Calculated properties

When interstitial O near the SiO2/Si0.75Ge0.25(001) interface, with Si0.75Ge0.25 strained to match Si (1.2 Å into the Si0.75Ge0.25 from interface 2, bonded to 2 Si at charge 0) is calculated with DFT-HSE06 (remark: one site in one model; shallow levels aren't counted), the charge state stable throughout the band gap of Si0.75Ge0.25 is 0.00 e.